SCAN gives orthorhombic SnGeSi4 (Imm2, No. 44) (under biaxial strain of -2.25% in the (001) plane, other dimensions fixed) a calculated minimum direct band gap of 0.507 eV.
HSE06@PBE gives cubic CdSe (cadmium selenide) (F-43m, No. 216) (fixed CdS cell) a calculated minimum direct band gap of 1.692 eV. When unstrained CdSe (zincblende, F-43m) is measured, the band gap is 1.7 eV (300 K).
DFT-PBE gives In2GaAs3 (I-4m2) (on the lattice of In2GaP3) a calculated minimum direct band gap of 0.202 eV.
DFT-HSE06 gives NaLaSn2O6 (Fm-3m) a calculated minimum direct band gap of 3.386 eV.
PBE0 predicts that rhombohedral Mg2PBr (R3m, No. 160) (fixed Mg2AsBr cell) has a calculated minimum direct band gap of 1.820 eV.
DFT-r2SCAN gives B3NPAs (P3m1) a calculated minimum direct band gap of 0.443 eV.
HSE06@PBE gives rhombohedral GeSi5N8 (R-3m, No. 166) (-3% (0001) biaxial strain) a calculated minimum direct band gap of 4.024 eV.
WC predicts that tetragonal TiHfSi2O8 (I-4m2, No. 119) has a calculated minimum direct band gap of 2.681 eV.